| crystal | space group | system | functional | result | measured |
|---|---|---|---|---|---|
| CSe2 (carbon diselenide) | P42/mnm, No. 136 | at 4.5 GPa | r²SCAN+D3(BJ) | crystal density 4.158 g cm⁻³; mean nearest-neighbor separation 1.685 Å; minimum first-shell coordination distance d_min of C 1.685 Å; largest C–ligand distance in the first coordination shell 1.685 Å; (V − V0)/V0 -27.00 % | - |
| Nb3Os | P4/mmm, No. 123 | - | r2SCAN | crystal density 11.62 g cm⁻³; mean nearest-neighbor separation 2.792 Å; unit-cell parameter a 4.567 Å; unit-cell parameter c 3.215 Å; average of the 8 shortest interatomic distances from the Os site 2.792 Å | Nb3Os (Pm-3n): density 11.59 g/cm³ |
| CuMnTi | P4/nmm, No. 129 | - | r2SCAN | crystal density 7.065 g cm⁻³; mean nearest-neighbor separation 2.498 Å; unit-cell parameter a 2.874 Å; unit-cell parameter c 9.469 Å; average of the 13 shortest interatomic distances from the Mn site 2.571 Å | - |
| AgBr4CuZn | P1, No. 1 | P1 order with 50% unlike pairs | r2SCAN | crystal density 4.774 g cm⁻³; mean nearest-neighbor separation 2.415 Å; unit-cell parameter a 7.892 Å; cell parameter along the b axis 8.342 Å; unit-cell parameter c 9.867 Å | - |
| Na3LiSe4 | Amm2 | - | HSE06 | crystal density 2.743 g cm⁻³; mean nearest-neighbor separation 2.582 Å; unit-cell parameter a 5.235 Å; mean first-shell distance at the Se site 2.401 Å | - |
| FeGa5Lu | P4/mmm, No. 123 | - | PBEsol | crystal density 8.482 g cm⁻³; mean nearest-neighbor separation 2.565 Å; unit-cell parameter a 4.123 Å; unit-cell parameter c 6.673 Å; average of the 14 shortest interatomic distances from the Lu site 2.975 Å | - |
| AgBiSr | P-6m2, No. 187 | - | r2SCAN | crystal density 7.188 g cm⁻³; mean nearest-neighbor separation 3.071 Å; unit-cell parameter a 4.844 Å; unit-cell parameter c 4.597 Å; average of the 3 shortest interatomic distances from the Ag site 2.797 Å | - |
| C12H16CdN2S8 | C2/m | - | r²SCAN+D3(BJ) | crystal density 1.749 g cm⁻³; mean nearest-neighbor separation 1.313 Å; unit-cell parameter a 16.67 Å; cell parameter along the b axis 7.871 Å; unit-cell parameter c 9.343 Å; lattice parameter β (conventional cell) 120.3 deg | - |